CuInP$_2$S$_6$-type CuInP$_2$Se$_6$ monolayer, strain: -4% biaxial, structure: nonpolar, lattice: as in the polar phase by LDA (remark: not checked against measurements; it has no polar well) -> energy relative to the polar form -0.02 meV per 10-atom cell